{"formula": "a free-standing (001) film of 6 cation layers cut from tetragonal (P42/nmc) Hf0.5Zr0.5O2", "case": "indexed on a 3.6 × 3.6 × 5.2 Å cell, Hf and Zr in alternate planes, with 2 × (O replaced by NH) on each face per 26 Å² cell", "xc": "HSE06 on r²SCAN+rVV10 geometries", "remark": "not checked against measurements; it may have no barrier to the lower form; sensitive to the arrangement of H; only metastable; the k-mesh can miss a band edge", "ionization energy averaged over both surfaces [eV]": 5.01, "average electron affinity (EA) of the top and bottom surfaces [eV]": 1.36, "theoretical bandgap energy (counting any surface states) [eV]": 3.65}
{"formula": "substrate-free HfO2 film 8 cation layers thick, cut parallel to the (110) plane of the tetragonal P42/nmc crystal", "case": "Miller indices referred to a 3.6 × 3.6 × 5.2 Å cell, clean surface", "xc": "r²SCAN+rVV10", "remark": "the same calculation in HSE06 missed its lab check; it may have no barrier to the lower form; only metastable; the k-mesh can miss a band edge", "IP (bulk VBM, average of both sides) [eV]": 8.21}
{"formula": "isolated slab with 5 metal-atom layers built from bulk antipolar Pbca ZrO2 in the (210) orientation", "case": "Miller indices referred to a 10.1 × 5.3 × 5.1 Å cell, clean surface", "xc": "one-shot HSE06 on r²SCAN+rVV10 orbitals and geometries", "remark": "this method missed its lab check; the k-mesh can miss a band edge", "ionization energy from the bulk VBM at the surface with the higher vacuum level [eV]": 7.12, "ionisation energy I from bulk E_v at the face with lower E_vac [eV]": 7.01}